crystal  case  functional  remark  result
MoO2Cl2 bound to hydroxylated monoclinic ZrO2(-111), areal density of bridging OH 4.5/nm²  0.75 intact molecules per nm²  r²SCAN+rVV10  a bond of the surface opens  net QTAIM charge of the adsorbate -0.31 e; change in vacuum level on adsorption 0.67 eV
H atom transfer from adsorbed CH3OH to the Al-terminated RuAl(100) surface, leaving CH3O*  -  RPBE//rev-vdW-DF2  -  activation barrier relative to the adsorbed reactant 0.42 eV; transition-state level on the energy profile, with the gas-phase reactant as zero 0.12 eV
polar Pca2₁ ZrO2 containing Dy on 6.25% of cation sites together with compensating O-site vacancies on 1.56% of O sites  zero external stress, random alloy modelled by one Zr30Dy2O63 SQS  HSE  not checked against measurements; 4f levels left out  computed electronic band gap (counting any defect levels) 4.90 eV
amorphous InGaZnO4  O atom (bonded to 2 In and 2 Zn; 2.73 Å from the defect) at interstitial H (charge -1; as H on metal; nearest metals Zn at 1.7 Å, Zn at 1.7 Å, Ga at 2.2 Å, In at 2.8 Å and In at 3.0 Å)  LAK on r²SCAN geometries  such values missed their lab check; a learned potential made the glass; usually not the lowest form at this charge; the sign means little, as η is near 1  ¹⁷O quadrupole coupling constant (C_Q) 2.50 MHz
amorphous SiOCN containing 11 atomic percent hydrogen (modeled as Si40O40N18C10H14)  one HF molecule  rev-vdW-DF2 on r²SCAN+rVV10 geometries  not checked against measurements; the glass is a bond-switching model; for the intact gas, which may also react with the glass  median over 5 cells of the minimum solution energy (relative to the free gas, negative if bound) -0.69 eV
monoclinic (P21/c) Hf0.5Zr0.5O2 with La on 12.5% of the cation sites and compensating vacancies on 3.12% of the O sites  stress-free, one quasi-random Hf14Zr14La4O62 cell  GGA-PBEsol  not checked against measurements  average ion-clamped dielectric constant ε_∞ 5.04
SiO2 on Si(001) (model 2)  O atom (bonded to 2 Si at 1.63 to 1.65 Å with an angle of 157°; 4.6 Å from the defect's centre; 0.5 Å into the amorphous SiO2 from the interface) at a regular Si-Si bond with added 2 F (charge 0; 1.1 Å into the Si from the interface) in a stack  HSE06 ΔSCF  atoms' shifts narrowly missed their lab check; one small model of the interface  O 1s CLS vs. the same atom with the defect absent -0.07 eV
single Ti adatom on a free-standing pristine 1T-TiS2 monolayer  at the relaxed adatom position  r²SCAN+rVV10  this method missed its lab check  perpendicular distance from the mid-plane of the sheet 2.33 Å
wurtzite GaN with Sc on 33.3% of the cation sites, with the dopants filling whole columns along c  stress-free, Ga32Sc16N48 cell, uniform polarization reversal through the layered hexagonal structure  GGA-PBEsol  the same calculation in r2SCAN+rVV10 missed its lab check; real films switch at far lower fields  intrinsic E_c from the steepest slope of the path (forward) 21.4 MV/cm; intrinsic E_c from the steepest slope of the path (backward) 21.4 MV/cm
Mo(NH)I adsorbed on Mo/N-terminated β-Mo2N(001)  -  rev-vdW-DF2  this method missed its lab check; the program warned about an electronic state  formation energy taking Mo(s), HI(g), NH3(g) and H2(g) as the reference states -1.88 eV
gas-phase ion-pair process e⁻ + NbO(OH)2 → NbO(OH)⁺ + OH⁻ + e⁻  -  r²SCAN-D4//ωB97X-D3(BJ)  not checked against measurements  thermochemical onset at 0 K 10.97 eV
Y- and Ta-codoped o-ZrO2 (Pca2₁), Y at 6.25% and Ta at 6.25% of the cation sublattice  (001)-oriented film at -2% biaxial strain, single Zr28Y2Ta2O64 special quasirandom structure, lowest unconstrained polarization-switching path found for 32 formula units  GGA-PBEsol  not checked against measurements  switching barrier E_b 29.8 meV per formula unit